DFT results

| Formula | Symmetry | Case | Method | Remark | Result |
|---|---|---|---|---|---|
| rutile GeO₂ | - | Co interstitial migration, path: the lowest for long-range travel along one line, charge +3 | r2SCAN | a change of spin could lower the barrier; not checked against measurements | E_mig 2.76 eV |
| substitutional P–V_Ru pair diffusion along the Σ3 (111)[11̄0] symmetric tilt grain boundary in CsCl-type RuAl | - | - | r2SCAN | not checked against measurements; the defect's lowest form includes an antisite, and might come apart; a path might leave an antisite behind | barrier height for diffusive migration along [11̄0] 2.15 eV; barrier height for diffusive migration along [112̄] 2.15 eV |
| ZrC | Fm-3m | Ir migration by the interstitial mechanism | RPBE on r2SCAN geometries | not checked against measurements | migration energy for three-dimensional diffusion 1.62 eV; formation energy of the highest transition state for Ir migration, referenced to bulk Ir 8.34 eV; relative energy of the true interstitial configuration, referenced to the most stable configuration with the atom on a host site 0.80 eV; migration barrier for purely interstitial diffusion, without occupying a host lattice site 0.81 eV |
| RuSi | Pm3̄m, No. 221 | W interstitial migration | r2SCAN | not checked against measurements | migration energy for three-dimensional diffusion 1.55 eV; formation energy of the highest transition state for W migration, referenced to bulk W 9.95 eV; relative energy of the true interstitial configuration, referenced to the most stable configuration with the atom on a host site 1.01 eV; migration barrier for purely interstitial diffusion, without occupying a host lattice site 0.55 eV |